Computed values

At the PBEsol on HSE06 geometries level, Al on Ga's site next to interstitial N in wurtzite GaN (space group P63mc) (charge +1, spin 1, about Cs symmetry, nucleus: Ga with 4 N at 1.90 to 1.98 Å, 2.68 Å from the atom with the most spin) (remark: the isotropic part lacks core polarization) shows a ⁶⁹Ga isotropic hyperfine coupling of 62.1 MHz and a dipolar hyperfine coupling T(⁶⁹Ga) (A∥ = A_iso + 2T) of 12.3 MHz.

At the HSE06 level, the N_As–V_As center in zinc blende GaAs (charge 0, spin 1/2, about C1 symmetry, nucleus: Ga with 4 As at 2.45 to 2.46 Å, 4.08 Å from the atom with the most spin) (remark: this charge is never the stable one; the isotropic part lacks core polarization) shows a ⁶⁹Ga isotropic hyperfine coupling of 76.6 MHz and a dipolar hyperfine coupling T(⁶⁹Ga) (A∥ = A_iso + 2T) of 4.94 MHz.

According to r2SCAN on HSE06 geometries, the point defect V_In in ZnGaInO4 (space group P2/m) (Ga and Zn ordered in rows, charge -2, spin 1/2, on the In site with 6 O at a mean 2.19 Å, about Cs symmetry, nucleus: Ga with 5 O at 1.86 to 2.21 Å, 4.62 Å from the atom with the most spin, mean of 2 alike) (remark: the isotropic part lacks core polarization; in a test radical the isotropic part was over 25% off the all-electron value) has a ⁶⁹Ga isotropic hyperfine coupling of -7.55 MHz and a dipolar hyperfine coupling T(⁶⁹Ga) (A∥ = A_iso + 2T) of 0.36 MHz.

At the HSE06 level, the point defect Cr_Ga in monoclinic Ga2O3 (charge +1, spin 1, on the Ga site with 6 O at a mean 2.00 Å, about Cs symmetry, nucleus: Ga with 6 O at 1.93 to 2.12 Å, 3.14 Å from the atom with the most spin, mean of 2 alike) (remark: the isotropic part lacks core polarization) shows a ⁶⁹Ga isotropic hyperfine coupling of 13.1 MHz and a dipolar hyperfine coupling T(⁶⁹Ga) (A∥ = A_iso + 2T) of 0.93 MHz.